compound, case, method, remark, "relative energy of the parent bulk polymorph, referenced to bulk monoclinic P21/c [meV per cation]"
unsupported 6-cation-layer (001) slab cleaved from ferroelectric o-ZrO2 (Pca21), "polar axis [001], 3 H2O added to each side of the 27 Å² surface cell, positive and negative refer to the as-cut polarization", r2SCAN+rVV10, not checked against measurements, 34.8
unsupported 5-cation-layer (111) slab cleaved from ferroelectric o-HfO2 (Pca21), "polar direction [001], 1×2 periodicity, OH⁻/H⁺ adsorbed on the positive/negative surface, 3 of each ion per 90 Å² cell", r2SCAN+rVV10, not checked against measurements, 44.8
T-phase (P42/nmc) Hf0.5Zr0.5O2 (110) film with 6 layers of metal ions and vacuum on both sides, "indexed using lattice parameters 3.6, 3.6 and 5.2 Å, Hf planes alternating with Zr planes, 2 additional peroxidic O per 26 Å² on each of the two surfaces", HSE06 on r2SCAN+rVV10 geometries, not checked against measurements, 124.8